Simulation summary

| Formula | Symmetry | Case | Functional | Remark | Hole mass (harmonic mean over directions) [m_e] |
|---|---|---|---|---|---|
| ordered W₀.₅Mo₀.₅S₁.₅Se₀.₅ | No. 12 | - | rVV10 | - | 0.829 |
| Ba2BiNbO6 | C2/m | - | LDA | doubtful | 0.394 |
| Mg12 S10 Se1 Te1 | No. 5 | - | TPSS | doubtful | 0.924 |
| Ba1 Ca2 Mg1 O8 Sn2 | No. 147 | - | r²SCAN | doubtful | 2.064 |
| germanium selenide (GeSe) | No. 166 | free-standing 2D crystal, number of layers: 1 | r2SCAN+rVV10 | - | 1.736 |
| Al2 O5 Si1 | No. 63 | - | mBJ | doubtful | 2.529 |
| Hf1 S3 Se3 Zr2 | No. 8 | - | rev-vdW-DF2 | - | 0.270 |
| Cu3InP2O8 | C2/m | - | PBEsol | doubtful | 6.980 |
| ordered Na₀.₅Li₀.₅AlSe₂ | No. 82 | - | rSCAN | doubtful | 0.665 |
| Sb2Se3 | P21/c | sheet, 2 layers | rVV10 | - | 0.399 |
| Mg4SnGeO8 | F-43m | - | r2SCAN+D3(BJ) | - | 0.910 |
| SnGeO3 | P21/c | sheet, 1 layer | r²SCAN | - | 0.989 |
| Cs2 Se4 Sr1 Zn2 | No. 12 | - | r²SCAN | doubtful | 0.768 |
| magnesium sulfide (MgS) | No. 8 | - | r²SCAN | - | 0.787 |
| As7 O24 Sb1 Zn12 | No. 1 | - | PBEsol | doubtful | 2.913 |
| Mo1 Re1 Se6 Ta1 | No. 8 | - | BEEF-vdW | - | 1.952 |